Relaxed structures from a DFT study of these cases:
- C on Si's site with added H near the interface of nitrided SiO2 on 4H-SiC(11-20)
- C on Si's site near the interface of nitrided SiO2 on 4H-SiC(11-20)

They can include metastable forms and reference structures, such as a clean host or a free molecule. Learned potentials proposed many of the starting structures, and made any amorphous part.

A periodic cell (C69H5N12O60Si106, charge +2, net moment 1 μB), relaxed in r2SCAN:
252
Lattice="10.6618 0 0 0 10.0772 0 0.2082 1.0451 27.3764" pbc="T T T"
Si 2.634 0.176 0.583
C 2.723 2.138 0.56
Si 0.946 2.887 0.624
Si 8.021 0.408 0.72
Si 9.938 5.4 0.682
Si 6.199 7.824 0.706
C 6.305 9.698 0.704
Si 6.266 2.861 0.775
Si 4.581 5.299 0.766
Si 0.933 7.852 0.773
N 7.85 2.159 0.927
N 0.863 4.649 0.867
N 6.204 4.613 0.913
N 4.625 7.045 0.917
N 10.009 7.144 0.945
N 1.005 9.613 0.862
C 0.039 2.136 2.137
C 8.932 4.678 2.145
C 3.618 9.666 2.13
Si 0.075 0.249 2.167
Si 5.378 0.269 2.195
Si 3.579 2.751 2.19
Si 8.909 2.79 2.18
C 3.579 4.647 2.223
Si 1.813 5.285 2.2
Si 7.16 5.296 2.2
C 1.869 7.162 2.234
C 7.199 7.179 2.168
Si 3.645 7.762 2.206
Si 8.974 7.81 2.21
C 8.961 9.71 2.169
C 5.348 2.152 2.252
Si 2.725 0.225 3.703
Si 8.072 0.262 3.733
C 2.694 2.121 3.726
Si 0.918 2.761 3.715
Si 9.815 5.294 3.741
Si 6.301 7.803 3.738
C 0.941 9.695 3.746
C 6.292 9.693 3.732
C 8.067 2.167 3.769
Si 6.269 2.774 3.763
C 0.927 4.649 3.757
C 6.28 4.665 3.771
Si 4.487 5.282 3.757
C 4.511 7.18 3.774
C 9.823 7.191 3.813
Si 0.948 7.805 3.758
Si 5.403 0.235 5.268
Si 0.073 0.253 5.278
C 0.055 2.143 5.281
C 5.378 2.123 5.289
Si 3.599 2.754 5.268
Si 8.945 2.767 5.31
C 3.591 4.64 5.288
C 8.944 4.68 5.314
Si 1.814 5.276 5.285
Si 7.159 5.284 5.299
C 1.813 7.174 5.296
C 7.176 7.177 5.3
Si 3.603 7.8 5.285
Si 8.939 7.834 5.348
C 3.62 9.688 5.265
C 8.958 9.7 5.275
C 2.717 2.144 6.822
C 8.058 2.09 6.85
Si 6.27 2.73 6.821
Si 0.942 2.771 6.815
C 6.256 4.609 6.814
C 0.928 4.667 6.837
Si 4.485 5.265 6.816
C 4.465 7.162 6.811
Si 1.002 7.833 6.841
Si 6.219 7.785 6.794
C 0.976 9.704 6.824
C 6.29 9.668 6.819
Si 2.747 10.332 6.81
Si 8.084 10.255 6.82
Si 9.819 5.317 6.877
C 9.804 7.295 7.035
C 6.93 7.079 8.343
H 7.96 7.423 8.349
Si 5.398 10.31 8.35
C 5.379 2.12 8.354
C 10.707 2.131 8.358
Si 3.611 2.762 8.365
Si 8.932 2.751 8.368
C 3.607 4.645 8.36
C 8.901 4.649 8.356
Si 7.102 5.228 8.359
Si 1.842 5.285 8.36
C 1.861 7.181 8.353
Si 3.627 7.797 8.365
C 9.449 7.979 8.357
C 9.046 9.47 8.357
C 3.622 9.688 8.358
Si 0.126 10.325 8.373
C 9.81 7.294 9.673
Si 9.814 5.309 9.841
C 2.715 2.145 9.909
C 8.056 2.088 9.887
Si 6.268 2.731 9.893
Si 0.936 2.766 9.907
C 6.258 4.611 9.905
C 0.926 4.664 9.88
Si 4.49 5.268 9.904
C 4.475 7.166 9.919
Si 1.01 7.831 9.872
Si 6.229 7.785 9.9
C 0.978 9.702 9.925
C 6.295 9.668 9.869
Si 2.75 10.33 9.915
Si 8.087 10.254 9.897
C 5.383 2.134 11.42
C 10.713 2.136 11.435
Si 8.931 2.748 11.443
C 3.608 4.653 11.432
C 8.932 4.665 11.404
Si 1.824 5.268 11.429
Si 7.149 5.282 11.426
C 1.826 7.176 11.404
C 7.183 7.179 11.383
Si 8.958 7.832 11.359
C 8.957 9.7 11.439
Si 5.414 10.316 11.417
Si 3.596 2.765 11.464
Si 3.619 7.8 11.455
C 3.623 9.695 11.454
Si 10.736 10.319 11.485
Si 9.841 5.29 12.94
C 9.883 7.175 12.88
C 6.305 9.691 12.945
C 2.673 2.147 13.037
C 8.029 2.138 13.022
Si 0.897 2.728 13.019
Si 6.255 2.774 12.978
C 0.93 4.628 12.965
C 6.268 4.663 13.001
Si 4.482 5.293 12.997
C 4.551 7.175 13.004
Si 0.99 7.797 12.966
Si 6.326 7.798 12.966
Si 2.717 10.34 13.014
Si 8.078 10.308 13.011
C 0.958 9.682 13.073
N 5.23 2.142 14.247
N 2.013 7.108 14.215
N 7.33 7.138 14.25
N 10.576 2.008 14.316
N 3.488 4.625 14.299
N 9.022 9.582 14.325
Si 1.88 5.376 14.412
Si 8.938 7.822 14.398
Si 5.361 10.454 14.381
Si 8.996 2.777 14.536
Si 3.651 2.873 14.486
C 9.001 4.678 14.525
Si 7.241 5.38 14.464
Si 3.591 7.823 14.485
C 3.659 9.688 14.483
Si 10.608 10.333 14.578
H 3.155 10.043 15.394
O 6.376 10.115 15.573
O 0.918 5.15 15.717
O 9.68 7.12 15.68
H 8.403 2.277 15.792
O 6.452 4.927 15.79
Si 9.982 5.509 15.911
O 4.179 7.3 15.893
O 3.149 2.516 15.999
O 0.451 9.89 16.076
O 4.154 4.673 17.106
Si 5.736 5.042 17.227
Si 6.397 10.011 17.166
Si 3.332 3.319 17.428
O 9.522 5.089 17.395
Si 4.633 7.587 17.426
O 5.124 9.116 17.585
O 7.773 9.329 17.592
O 5.842 6.562 17.749
Si 0.536 9.967 17.725
O 6.397 1.412 17.758
O 0.387 1.445 18.099
O 1.89 3.577 18.071
O 6.412 3.991 18.236
O 1.963 9.435 18.265
O 3.414 7.324 18.445
O 4.219 2.508 18.519
O 10.079 9.137 18.562
Si 5.831 2.561 18.719
Si 0.926 2.661 19.002
Si 9.855 5.029 18.986
Si 8.527 9.277 19.018
O 0.424 6.038 19.312
Si 2.747 8.496 19.34
O 10.293 3.533 19.409
O 7.883 8.021 19.798
O 8.6 5.491 19.903
O 8.27 10.588 19.943
O 3.963 9.281 20.053
O 6.315 2.325 20.222
O 1.785 2.154 20.266
O 1.782 7.902 20.495
Si 0.656 6.781 20.741
Si 8.425 6.862 20.775
Si 7.211 1.199 20.968
O 9.896 7.394 21.234
Si 4.563 9.772 21.468
O 6.147 10.142 21.457
Si 2.341 1.825 21.733
O 3.736 1.033 21.806
O 1.036 5.704 21.897
O 7.461 6.627 22.042
O 8.055 1.954 22.131
O 1.174 0.962 22.468
O 4.297 8.594 22.547
O 2.644 3.156 22.613
O 9.682 4.111 22.646
O 7.001 4.215 22.948
Si 8.325 3.275 23.038
Si 0.183 5.148 23.16
Si 6.835 5.792 23.294
O 5.302 6.307 23.566
Si 4.938 7.884 23.84
O 10.187 6.356 23.986
O 6.388 8.541 24.07
Si 1.022 10.838 24.062
Si 2.315 3.382 24.177
O 1.206 4.534 24.247
O 10.137 10.716 24.446
O 1.899 9.576 24.53
O 8.585 2.792 24.576
O 7.684 5.985 24.677
O 1.659 2.048 24.819
O 3.603 3.74 25.08
Si 9.094 6.659 25.108
O 4.01 8.215 25.148
O 8.892 8.26 25.057
O 7.562 10.527 25.055
Si 8.9 1.339 25.193
Si 7.436 8.934 25.199
Si 2.847 9.164 25.761
Si 4.044 3.999 26.598
O 9.522 6.138 26.595
O 6.919 8.391 26.636
O 3.391 10.483 26.621
O 9.186 1.337 26.79
O 5.595 3.481 26.834
H 0.402 3.623 26.774
O 4.106 5.626 26.847
O 1.887 8.368 26.81
H 5.981 11.085 27.184

A periodic cell (C69H5N12O60Si106, charge -1), relaxed in r2SCAN:
252
Lattice="10.6618 0 0 0 10.0772 0 0.2082 1.0451 27.3764" pbc="T T T"
Si 2.609 0.185 0.599
C 2.698 2.147 0.558
Si 0.923 2.899 0.639
Si 7.989 0.42 0.722
Si 9.926 5.403 0.687
Si 6.167 7.835 0.706
C 6.274 9.71 0.689
Si 6.243 2.873 0.781
Si 4.56 5.304 0.779
Si 0.909 7.856 0.775
N 0.979 9.62 0.842
N 7.83 2.171 0.9
N 6.186 4.625 0.89
N 0.852 4.661 0.852
N 4.592 7.057 0.899
N 9.98 7.155 0.886
C 0.016 2.145 2.13
C 8.908 4.688 2.123
C 7.173 7.192 2.138
C 3.591 9.677 2.122
C 8.934 9.72 2.143
Si 0.049 0.255 2.169
Si 5.347 0.284 2.192
C 5.322 2.167 2.239
Si 3.557 2.763 2.205
Si 8.886 2.799 2.175
C 3.556 4.659 2.217
Si 1.792 5.29 2.21
Si 7.137 5.305 2.196
C 1.843 7.171 2.223
Si 3.613 7.77 2.209
Si 8.95 7.818 2.175
Si 2.691 0.235 3.712
Si 8.041 0.276 3.722
C 2.67 2.135 3.725
C 8.04 2.18 3.745
Si 0.894 2.769 3.728
Si 9.797 5.305 3.736
C 9.799 7.204 3.738
Si 6.26 7.821 3.722
C 0.911 9.704 3.734
C 6.256 9.715 3.713
Si 6.246 2.791 3.762
C 0.91 4.661 3.75
C 6.258 4.682 3.753
Si 4.466 5.293 3.766
C 4.474 7.194 3.764
Si 0.922 7.81 3.765
C 7.14 7.201 5.24
C 8.916 9.718 5.245
Si 5.363 0.263 5.263
Si 10.695 0.253 5.284
C 10.691 2.149 5.275
C 5.36 2.16 5.285
Si 3.576 2.77 5.281
Si 8.92 2.791 5.295
C 3.58 4.659 5.293
C 8.922 4.685 5.285
Si 1.794 5.287 5.301
Si 7.144 5.309 5.286
C 1.778 7.183 5.311
Si 3.574 7.809 5.302
Si 8.908 7.834 5.269
C 3.584 9.701 5.258
C 2.697 2.145 6.823
C 8.036 2.155 6.823
Si 0.911 2.763 6.831
Si 6.264 2.785 6.826
C 0.908 4.669 6.833
C 6.277 4.679 6.83
Si 4.492 5.289 6.83
C 4.486 7.183 6.816
Si 6.259 7.827 6.782
C 0.931 9.689 6.82
C 6.248 9.712 6.782
Si 2.701 10.323 6.821
Si 8.027 10.335 6.79
Si 9.788 5.344 6.864
C 9.685 7.282 6.873
Si 0.876 7.809 6.874
C 8.745 7.942 8.026
C 7.28 7.277 8.243
C 8.885 9.55 8.256
Si 5.387 10.32 8.341
C 5.382 2.14 8.35
C 10.694 2.089 8.362
Si 3.605 2.759 8.368
Si 8.938 2.761 8.372
C 3.612 4.647 8.361
C 8.958 4.654 8.39
Si 1.827 5.272 8.372
Si 7.219 5.338 8.35
C 1.839 7.165 8.37
Si 3.617 7.794 8.366
C 3.609 9.685 8.351
Si 10.682 10.246 8.367
H 9.264 7.564 8.926
Si 6.37 7.8 9.85
C 2.729 2.108 9.912
C 8.065 2.087 9.895
Si 0.947 2.714 9.901
Si 6.294 2.756 9.878
C 0.978 4.583 9.896
C 6.306 4.661 9.879
Si 4.528 5.274 9.891
C 4.572 7.17 9.881
C 0.955 9.651 9.922
C 6.289 9.68 9.868
Si 8.078 10.244 9.865
Si 2.729 10.293 9.908
Si 9.88 5.26 9.967
Si 0.989 7.745 9.953
C 10.044 7.014 10.199
C 5.411 2.139 11.415
C 10.724 2.096 11.445
Si 3.618 2.75 11.447
C 3.652 4.64 11.433
Si 1.86 5.254 11.423
Si 7.186 5.268 11.432
C 1.953 7.159 11.45
C 7.225 7.163 11.414
C 8.964 9.651 11.439
Si 5.427 10.311 11.404
Si 8.936 2.705 11.463
C 8.935 4.582 11.471
Si 9.037 7.745 11.474
Si 3.704 7.783 11.455
C 3.643 9.681 11.451
Si 10.735 10.274 11.471
C 6.319 9.672 12.947
C 2.691 2.124 13.034
C 8.041 2.09 13.047
Si 0.913 2.702 13.004
Si 6.28 2.752 12.975
C 0.958 4.606 12.979
C 6.295 4.64 13.018
Si 4.514 5.27 12.994
Si 9.868 5.265 12.964
C 4.608 7.151 13.028
Si 1.037 7.758 12.987
Si 6.365 7.774 12.972
Si 2.73 10.314 12.997
Si 8.098 10.267 13.005
C 9.925 7.151 13.056
C 0.978 9.652 13.081
N 10.602 1.985 14.328
N 5.248 2.122 14.255
N 3.52 4.606 14.315
N 2.057 7.086 14.266
N 7.353 7.121 14.291
Si 1.907 5.352 14.412
N 9.03 9.563 14.367
Si 5.371 10.435 14.358
Si 9.014 2.739 14.536
Si 3.666 2.854 14.456
Si 7.268 5.36 14.464
Si 3.631 7.8 14.478
Si 8.966 7.796 14.491
C 3.678 9.666 14.477
C 9.02 4.64 14.56
Si 10.62 10.309 14.556
H 3.167 10.022 15.381
O 6.358 10.09 15.585
O 0.936 5.141 15.735
H 8.441 2.236 15.806
O 6.478 4.916 15.812
O 9.623 7.081 15.836
Si 9.992 5.471 15.929
O 4.221 7.32 15.923
O 3.163 2.507 15.992
O 0.458 9.882 16.087
O 4.168 4.672 17.139
Si 5.754 5.037 17.227
Si 6.422 10.004 17.16
Si 3.351 3.305 17.403
O 9.57 4.986 17.424
Si 4.669 7.587 17.443
O 7.809 9.333 17.584
O 5.178 9.106 17.661
Si 0.545 9.96 17.712
O 6.444 1.401 17.775
O 5.861 6.546 17.788
O 0.399 1.43 18.137
O 1.92 3.559 18.087
O 6.419 3.987 18.257
O 1.972 9.427 18.264
O 4.236 2.48 18.497
O 3.457 7.334 18.486
O 10.104 9.134 18.589
Si 5.842 2.549 18.705
Si 0.968 2.642 19.02
Si 9.895 4.994 18.999
Si 8.545 9.266 19.009
O 0.445 6.034 19.32
Si 2.758 8.509 19.343
O 10.359 3.522 19.488
O 7.899 8.001 19.783
O 8.635 5.468 19.918
O 8.273 10.564 19.956
O 3.934 9.34 20.074
O 6.306 2.308 20.221
O 1.847 2.124 20.273
O 1.794 7.907 20.502
Si 0.666 6.786 20.739
Si 8.439 6.848 20.763
Si 7.211 1.191 20.963
O 9.903 7.396 21.23
Si 4.561 9.78 21.489
O 6.149 10.139 21.471
Si 2.357 1.825 21.76
O 3.755 1.038 21.888
O 1.041 5.717 21.906
O 7.462 6.623 22.024
O 8.059 1.963 22.114
O 1.172 0.968 22.473
O 4.295 8.572 22.532
O 2.632 3.169 22.626
O 9.676 4.126 22.639
O 6.996 4.219 22.928
Si 8.322 3.281 23.027
Si 10.836 5.164 23.163
Si 6.834 5.797 23.285
O 5.297 6.304 23.552
Si 4.929 7.88 23.843
O 10.171 6.376 23.973
O 6.382 8.533 24.049
Si 1.013 10.843 24.07
Si 2.303 3.395 24.196
O 1.19 4.547 24.248
O 10.123 10.724 24.433
O 1.899 9.586 24.523
O 8.579 2.796 24.558
O 7.684 5.984 24.659
O 1.636 2.061 24.818
O 8.869 8.266 25.045
O 7.548 10.532 24.993
O 3.589 3.754 25.086
Si 9.086 6.667 25.116
O 3.995 8.227 25.133
Si 8.881 1.341 25.186
Si 7.415 8.945 25.193
Si 2.837 9.178 25.777
Si 4.021 4.008 26.622
O 9.52 6.132 26.578
O 6.877 8.417 26.613
O 3.374 10.503 26.609
O 9.145 1.331 26.771
O 5.576 3.493 26.824
H 0.391 3.635 26.778
O 4.088 5.637 26.84
O 1.87 8.378 26.797
H 5.944 11.102 27.175

A periodic cell (C69H5N12O60Si106, net moment 1 μB), relaxed in r2SCAN:
252
Lattice="10.6618 0 0 0 10.0772 0 0.2082 1.0451 27.3764" pbc="T T T"
Si 2.611 0.188 0.594
C 2.701 2.15 0.559
Si 0.926 2.902 0.635
Si 7.993 0.423 0.718
Si 9.928 5.406 0.685
Si 6.17 7.838 0.703
C 6.277 9.713 0.691
Si 6.246 2.876 0.779
Si 4.562 5.307 0.776
Si 0.911 7.86 0.774
N 0.981 9.624 0.847
N 7.832 2.174 0.906
N 6.188 4.628 0.894
N 0.853 4.664 0.857
N 4.596 7.06 0.905
N 9.984 7.157 0.898
C 0.019 2.149 2.132
C 8.91 4.692 2.128
C 7.174 7.195 2.144
C 3.593 9.68 2.124
C 8.937 9.724 2.147
Si 0.051 0.26 2.166
Si 5.349 0.287 2.189
C 5.325 2.17 2.241
Si 3.559 2.765 2.2
Si 8.889 2.802 2.174
C 3.558 4.662 2.22
Si 1.795 5.293 2.208
Si 7.139 5.308 2.195
C 1.845 7.174 2.228
Si 3.615 7.774 2.207
Si 8.951 7.822 2.176
Si 2.694 0.239 3.708
Si 8.043 0.28 3.719
C 2.673 2.138 3.727
C 8.042 2.183 3.75
Si 0.898 2.772 3.723
Si 9.799 5.307 3.734
C 9.803 7.206 3.75
Si 6.26 7.824 3.718
C 0.914 9.707 3.737
C 6.258 9.718 3.716
Si 6.247 2.793 3.76
C 0.912 4.665 3.754
C 6.259 4.685 3.756
Si 4.466 5.296 3.763
C 4.476 7.197 3.768
Si 0.926 7.814 3.763
C 7.142 7.203 5.245
Si 5.364 0.267 5.26
Si 10.699 0.259 5.278
C 5.362 2.163 5.288
C 10.693 2.153 5.277
Si 3.578 2.772 5.278
Si 8.923 2.791 5.293
C 3.582 4.662 5.296
C 8.922 4.688 5.291
Si 1.796 5.289 5.299
Si 7.144 5.31 5.282
C 1.778 7.186 5.318
Si 3.579 7.814 5.3
Si 8.903 7.84 5.267
C 3.586 9.704 5.261
C 8.919 9.721 5.25
C 2.697 2.149 6.825
C 8.039 2.154 6.83
Si 0.912 2.764 6.827
Si 6.263 2.785 6.825
C 0.907 4.674 6.84
C 6.279 4.682 6.834
Si 4.492 5.29 6.829
C 4.493 7.185 6.823
Si 6.264 7.834 6.776
C 0.933 9.695 6.821
C 6.25 9.714 6.788
Si 2.706 10.328 6.817
Si 8.026 10.334 6.785
Si 9.786 5.338 6.86
C 9.677 7.291 6.91
Si 0.884 7.821 6.869
C 8.672 8.001 7.89
Si 7.218 5.333 8.348
C 7.318 7.285 8.256
C 8.892 9.52 8.269
Si 5.384 10.326 8.34
C 5.381 2.143 8.353
C 10.693 2.089 8.365
Si 3.603 2.76 8.367
Si 8.938 2.754 8.373
C 3.61 4.649 8.364
C 8.959 4.654 8.393
Si 1.829 5.274 8.372
C 1.835 7.17 8.369
Si 3.62 7.799 8.363
C 3.608 9.688 8.353
Si 10.69 10.249 8.363
H 9.453 7.438 9.195
C 2.727 2.113 9.914
C 8.065 2.085 9.897
Si 0.944 2.712 9.908
Si 6.291 2.755 9.879
C 0.971 4.594 9.908
C 6.309 4.664 9.881
Si 4.527 5.274 9.891
C 4.571 7.171 9.877
Si 1.014 7.766 9.943
Si 6.365 7.81 9.853
C 0.954 9.655 9.923
C 6.285 9.683 9.87
Si 8.071 10.244 9.87
Si 2.732 10.299 9.907
Si 9.867 5.223 9.954
C 9.976 7.069 10.089
C 5.409 2.139 11.416
C 10.724 2.095 11.45
C 3.655 4.638 11.434
Si 1.869 5.238 11.437
Si 7.182 5.267 11.437
C 1.924 7.148 11.441
C 7.221 7.165 11.408
C 8.961 9.655 11.438
Si 5.422 10.311 11.408
Si 3.617 2.747 11.453
Si 8.938 2.7 11.468
C 8.943 4.588 11.471
Si 3.692 7.781 11.45
Si 9.011 7.764 11.488
C 3.636 9.679 11.451
Si 10.736 10.277 11.479
C 6.315 9.671 12.947
C 2.692 2.122 13.038
C 8.04 2.092 13.047
Si 0.915 2.695 13.015
Si 6.277 2.75 12.98
C 0.961 4.599 12.986
C 6.295 4.639 13.017
Si 9.87 5.249 12.98
Si 4.513 5.268 12.999
C 9.929 7.138 13.014
C 4.596 7.15 13.02
Si 1.038 7.759 12.992
Si 6.355 7.776 12.972
Si 2.731 10.313 13.004
Si 8.092 10.269 13.011
C 0.977 9.649 13.082
N 10.599 1.979 14.33
N 5.249 2.12 14.255
N 3.521 4.604 14.314
N 2.054 7.081 14.259
N 7.355 7.115 14.275
Si 1.91 5.347 14.422
N 9.033 9.554 14.353
Si 5.373 10.434 14.369
Si 9.013 2.734 14.545
Si 3.668 2.851 14.468
Si 7.265 5.356 14.47
Si 3.628 7.799 14.484
Si 8.966 7.791 14.47
C 3.677 9.665 14.481
C 9.019 4.637 14.564
Si 10.622 10.304 14.567
H 3.167 10.019 15.386
O 6.371 10.087 15.581
O 0.939 5.135 15.737
H 8.434 2.23 15.809
O 6.473 4.917 15.81
O 9.646 7.081 15.795
Si 9.997 5.47 15.936
O 4.224 7.306 15.914
O 3.162 2.503 15.996
O 0.458 9.872 16.087
O 4.166 4.666 17.132
Si 5.75 5.033 17.233
Si 6.421 10 17.163
Si 3.348 3.302 17.413
O 9.558 5.008 17.424
Si 4.664 7.582 17.442
O 5.168 9.104 17.639
O 7.805 9.328 17.587
Si 0.545 9.957 17.72
O 6.434 1.4 17.765
O 5.858 6.544 17.783
O 0.395 1.43 18.124
O 1.912 3.557 18.082
O 6.42 3.981 18.252
O 1.974 9.429 18.266
O 4.234 2.48 18.504
O 3.444 7.329 18.47
O 10.101 9.128 18.585
Si 5.842 2.545 18.711
Si 0.957 2.641 19.017
Si 9.885 4.998 19.005
Si 8.544 9.263 19.016
O 0.44 6.03 19.321
Si 2.758 8.502 19.344
O 10.342 3.518 19.471
O 7.894 8 19.785
O 8.626 5.469 19.92
O 8.275 10.565 19.955
O 3.95 9.316 20.068
O 6.311 2.305 20.221
O 1.832 2.126 20.27
O 1.792 7.903 20.499
Si 0.664 6.783 20.743
Si 8.435 6.849 20.77
Si 7.213 1.187 20.968
O 9.901 7.395 21.231
Si 4.564 9.774 21.485
O 6.152 10.134 21.47
Si 2.355 1.821 21.753
O 3.753 1.035 21.861
O 1.04 5.713 21.906
O 7.46 6.623 22.031
O 8.059 1.959 22.119
O 1.175 0.962 22.472
O 4.293 8.576 22.538
O 2.636 3.163 22.622
O 9.676 4.123 22.637
O 6.995 4.217 22.931
Si 8.322 3.28 23.029
Si 10.836 5.158 23.164
Si 6.832 5.794 23.289
O 5.296 6.304 23.558
Si 4.929 7.88 23.845
O 10.172 6.369 23.976
O 6.382 8.534 24.052
Si 1.016 10.84 24.068
Si 2.306 3.391 24.191
O 1.191 4.54 24.247
O 10.126 10.723 24.435
O 1.898 9.581 24.526
O 8.581 2.797 24.561
O 7.682 5.982 24.665
O 1.644 2.056 24.818
O 8.873 8.264 25.048
O 7.551 10.532 25.003
O 3.591 3.754 25.084
Si 9.086 6.664 25.114
O 3.999 8.226 25.14
Si 8.885 1.341 25.186
Si 7.419 8.943 25.192
Si 2.84 9.176 25.775
Si 4.024 4.01 26.616
O 9.519 6.135 26.583
O 6.884 8.416 26.617
O 3.376 10.502 26.614
O 9.152 1.335 26.774
O 5.578 3.494 26.827
H 0.389 3.638 26.778
O 4.089 5.639 26.843
O 1.875 8.379 26.804
H 5.948 11.104 27.175
